Calculated properties

Ca2Sc2CBi2 (space group I4/mmm) by DFT-r2SCAN -> interband ε2 (0.5 eV) 15, interband ε2 (0.75 eV) 11, interband ε2 (1 eV) 9.4, interband ε2 (1.25 eV) 8.4, interband ε2 (1.5 eV) 8.0, interband ε2 (2 eV) 8.9
IrZn7 (space group Fm-3m) by DFT-r2SCAN -> interband ε2 (0.5 eV) 71, interband ε2 (0.75 eV) 30, interband ε2 (1 eV) 19, interband ε2 (1.25 eV) 22, interband ε2 (1.5 eV) 27, interband ε2 (2 eV) 20